An O atom (in a molecule with no bond to the surface; bonded to B and C; accepting an H bond from O; one of 3 alike) of intact adsorbed B(OMe)3 on α-cristobalite SiO₂ (101) with silanol number αOH = 4.9 nm⁻² (single silanols) (surface concentration Γ = 0.61 nm⁻²) was studied in r2SCAN ΔSCF on r2SCAN+rVV10 geometries (remark: its lab check passed, but had no case like this), where its O 1s binding energy (referenced to the vacuum level of the adsorbate-free surface, calibrated to one measured line) equals 539.05 eV, its ΔBE(O 1s) vs. the substrate peak equals 1.08 eV, its initial-state term of ΔEB(O 1s) relative to the substrate line equals 0.87 eV and its O 1s XPS shift due to final-state effects, measured from the substrate's own peak equals 0.21 eV.

Within HSE06 ΔSCF on r2SCAN+rVV10 geometries, a surface O atom (bonded to 3 La, and to Hf of the adsorbate; 0.7 Å below the adsorbate-free surface's top heavy atom) beside intact adsorbed HfCl4 on hydroxylated hexagonal La2O3(0001), with 10.0 OH per nm² (coverage 0.83 per nm²) (remark: its lab check passed, but had no case like this; one of several forms of this termination; the surface is metastable, as it has a lower form; a bond of the surface opens; a little less sure, as it converged slowly) is found to have an O 1s binding energy (referenced to the vacuum level of the adsorbate-free surface, calibrated to one measured line) of 533.09 eV.

Within PBEsol ΔSCF on r2SCAN+rVV10 geometries, an O atom (in ClOS; bonded to S, and to Si of the surface) of reacted SOCl2 (split into ClOS (on Si) and Cl (on Si)) on hydrogen-terminated silicon (111) with one hydrogen atom on each outermost silicon atom (surface concentration Γ = 0.87 nm⁻²) (remark: its lab check passed, but had no case like this; other products may be lower) is found to have an O 1s binding energy (referenced to the vacuum level of the adsorbate-free surface, calibrated to one measured line) of 536.78 eV.

Within PBEsol ΔSCF on r2SCAN+rVV10 geometries, an O atom (bonded to C and Ti, and to Hf of the surface; one of 3 alike) of intact adsorbed Ti(OMe)4 on surface-hydroxylated m-HfO₂(1̄11) (2.3 OH_t and 2.3 OH_br per nm²) (surface concentration Γ = 0.76 nm⁻²) (remark: its lab check passed, but had no case like this; a bond of the surface opens) is found to have an O 1s binding energy (referenced to the vacuum level of the adsorbate-free surface, calibrated to one measured line) of 537.44 eV and a ΔBE(O 1s) vs. the substrate peak of 2.10 eV.

Within r2SCAN ΔSCF on r2SCAN+rVV10 geometries, a surface O atom (bonded to Zn and Ga, and to Zr of the adsorbate; 0.5 Å below the adsorbate-free surface's top heavy atom) beside reacted Zr(NEtMe)4 (turned into C12H33N4Zr (with H from the slab, on Ga and O)) on InGaZnO₄ (amorphous, 6.9 surface OH per nm²) (surface concentration Γ = 0.43 nm⁻²) (remark: its lab check passed, but had no case like this; one small patch, and a learned potential made the glass; the surface is metastable, as it has a lower form; other products may be lower) is found to have an O 1s binding energy (referenced to the vacuum level of the adsorbate-free surface, calibrated to one measured line) of 534.42 eV, a ΔBE(O 1s) vs. the substrate peak of -0.13 eV, an initial-state term of ΔEB(O 1s) relative to the substrate line of -0.38 eV and an O 1s XPS shift due to final-state effects, measured from the substrate's own peak of 0.25 eV.

Within r2SCAN ΔSCF on r2SCAN+rVV10 geometries, a surface O atom (bonded to H and 3 Zn; donating an H bond to O; 1.8 Å below the adsorbate-free surface's top heavy atom) beside reacted acetylacetone (enol) (split into C5H7O2 (on Zn) and H (on O)) on fluorinated wurtzite ZnO(101̄0) slab, 11.9 F per nm² (surface concentration Γ = 0.75 nm⁻²) (remark: its lab check passed, but had no case like this; the surface is metastable, as it has a lower form; other products may be lower) is found to have an O 1s binding energy (referenced to the vacuum level of the adsorbate-free surface, calibrated to one measured line) of 538.48 eV, a ΔBE(O 1s) vs. the substrate peak of 1.31 eV, an initial-state term of ΔEB(O 1s) relative to the substrate line of 0.51 eV and an O 1s XPS shift due to final-state effects, measured from the substrate's own peak of 0.80 eV.

Within r2SCAN ΔSCF, an added O atom (bonded to 1 Ta at 2.02 Å and 2 Hf at 2.12 Å; 1.9 Å into the amorphous HfO2 from the electrode's outer plane) at interstitial O (1.9 Å into the amorphous HfO2 from the electrode's outer plane) in a stack of TaN(001)/a-HfO₂/TaN(001) (+4.8 O/nm²) (remark: atoms' shifts narrowly missed their lab check; one small model of the interface; the stack has a lower, rebuilt form; includes a wider rearrangement of the stack; the oxide's binding energies are probably too high) is found to have an O 1s core-electron binding energy (CEBE) from the Fermi level, with one-line calibration to experiment of 530.04 eV.

A surface O atom (bonded to 2 Zr, and to Al of the adsorbate; 0.6 Å below the adsorbate-free surface's top heavy atom) beside the adsorbed product of the step O-H* + AlCl3 → O-AlCl2* + HCl on hydroxylated (001) surface of monoclinic ZrO₂ with 7.5 bridging OH groups per nm² (surface concentration Γ = 0.93 nm⁻²) was studied in r2SCAN ΔSCF on r2SCAN+rVV10 geometries (remark: its lab check passed, but had no case like this; the product may have lower forms), where its O 1s binding energy (referenced to the vacuum level of the adsorbate-free surface, calibrated to one measured line) equals 535.07 eV, its ΔBE(O 1s) vs. the substrate peak equals 0.05 eV, its initial-state term of ΔEB(O 1s) relative to the substrate line equals -0.40 eV and its O 1s XPS shift due to final-state effects, measured from the substrate's own peak equals 0.45 eV.

Within HSE06 ΔSCF on r2SCAN+rVV10 geometries, an O atom (bonded to C and Hf, and to Al of the surface) of intact adsorbed Hf(OiPr)4 on Al₂O₃ (amorphous, 7.2 surface OH per nm²) (surface concentration Γ = 0.45 nm⁻²) (remark: its lab check passed, but had no case like this; one small patch, and a learned potential made the glass; the surface is metastable, as it has a lower form) is found to have an O 1s binding energy (referenced to the vacuum level of the adsorbate-free surface, calibrated to one measured line) of 536.28 eV and a ΔBE(O 1s) vs. the substrate peak of 0.29 eV.

Within r2SCAN ΔSCF on r2SCAN+rVV10 geometries, an O atom (bonded to C) of intact adsorbed COS on bare (0001)-oriented ruthenium surface (surface concentration Γ = 0.99 nm⁻²) (remark: its lab check passed, but had no case like this; at best metastable, as a reacted form is lower) is found to have an O 1s BE (vs. EF, one-point calibration to experiment) of 532.82 eV.

An O atom (in CO; bonded to C) of the adsorbed product of the step Ni(CO)4 → Ni(CO)3* + CO* on bare (111)-oriented iridium surface (surface concentration Γ = 0.98 nm⁻²) was studied in PBEsol ΔSCF on r2SCAN+rVV10 geometries (remark: its lab check passed, but had no case like this; the product may have lower forms), where its O 1s BE (vs. EF, one-point calibration to experiment) equals 532.12 eV.

An O atom (bonded to 2 Hf at 2.02 to 2.15 Å and 1 Zr at 2.03 Å; 3.1 Å from the defect's centre; 4.2 Å into the orthorhombic Hf0.5Zr0.5O2 from the electrode's outer plane that the polarization points away from) at Si on Zr's site (3.2 Å into the orthorhombic Hf0.5Zr0.5O2 from the electrode's outer plane that the polarization points away from) in a stack of orthorhombic Hf₀.₅Zr₀.₅O₂ capacitor with TiN(111) electrodes and an excess of 5.6 oxygen atoms per nm² was studied in LAK ΔSCF on r2SCAN geometries (remark: atoms' shifts narrowly missed their lab check; one small model of the interface; the oxide has a head-to-head domain wall; the oxide's binding energies are probably too high), where its O 1s core-electron binding energy (CEBE) from the Fermi level, with one-line calibration to experiment equals 531.16 eV.

Within PBEsol ΔSCF on r2SCAN+rVV10 geometries, an O atom (bonded to C and Si, and to Al of the surface) of intact adsorbed Si(OEt)4 on bare (111)-oriented aluminum surface (surface concentration Γ = 0.91 nm⁻²) (remark: its lab check passed, but had no case like this) is found to have an O 1s BE (vs. EF, one-point calibration to experiment) of 533.58 eV.

A surface O atom (bonded to 3 In, and to Hf of the adsorbate; 0.4 Å below the adsorbate-free surface's top heavy atom) beside intact adsorbed Hf(NMe2)4 on bare bixbyite In2O3(111) (coverage 0.56 per nm²) was studied in r2SCAN ΔSCF on r2SCAN+rVV10 geometries (remark: its lab check passed, but had no case like this), where its O 1s binding energy (referenced to the vacuum level of the adsorbate-free surface, calibrated to one measured line) equals 535.12 eV, its ΔBE(O 1s) vs. the substrate peak equals 0.18 eV, its initial-state term of ΔEB(O 1s) relative to the substrate line equals 0.05 eV and its O 1s XPS shift due to final-state effects, measured from the substrate's own peak equals 0.13 eV.

Within HSE06 ΔSCF on r2SCAN+rVV10 geometries, a surface O atom (bonded to 2 H and Al; donating an H bond to F, donating an H bond to O; level with the adsorbate-free surface's top heavy atom) beside reacted HF (split into F (with no bond to the surface) and H (on O)) on OH/H₂O-terminated AlN(0001) (3:1, one adsorbate on each top Al atom) (surface concentration Γ = 1.00 nm⁻²) (remark: its lab check passed, but had no case like this; the slab has an unscreened polarization field; the surface is metastable, as it has a lower form; the slab's own field lowers the top's lines by roughly 0.55 eV against the substrate's; other products may be lower) is found to have an O 1s binding energy (referenced to the vacuum level of the adsorbate-free surface, calibrated to one measured line) of 537.64 eV.

A surface O atom (bonded to 3 Ti, and to Zn of the adsorbate; 0.1 Å below the adsorbate-free surface's top heavy atom; one of 3 alike) beside the adsorbed product of the step O-H* + ZnEt2 → O-ZnEt* + C2H6 on (111) face of TiN with a full O adlayer, one-third H-capped, occupying the positions of the missing next N layer (surface concentration Γ = 1.08 nm⁻²) was studied in RPBE ΔSCF on r2SCAN+rVV10 geometries (remark: its lab check passed, but had no case like this; an idealized termination; the product may have lower forms), where its O 1s BE (vs. EF, one-point calibration to experiment) equals 530.25 eV.